First-principles data

* Mo(110), with half a layer of O in threefold hollows (2×1), recoil ejection of Mo from the surface, kick along the outward normal to the Mo atom, which has 10 Mo-Mo and 1 Mo-O bonds to the surface and lies 1.20 Å below the highest atom, 1.12 nm² cell at 0 K, one trajectory after a recoil of 9.246 eV: r2SCAN molecular dynamics max. Mo restoring force 4.17 eV/Å, vertical rise Δz of Mo at maximum force 0.58 Å, polar ejection angle θ as the Mo clears the surface 44 degrees, in-plane kinetic energy of Mo on leaving the surface 0.34 eV, slab KE as Mo clears the surface 0.89 eV, maximum slab-atom displacement d_max as the Mo clears the surface 0.47 Å